First-principles data

1. trigonal Hf₃Zr₂TiN₆ (P-3m1), B_N center (site 3 of 3), 1 in 24: DFT (PBEsol) density of states within about 0.4 eV of the Fermi level 0.317 states/eV per atom
2. tetragonal La₂Pt₄NiGa₃ (P-4m2), neutral V_Ga center (5-fold site), 30-atom cell: DFT (PBEsol) density of states within about 0.4 eV of the Fermi level 0.620 states/eV per atom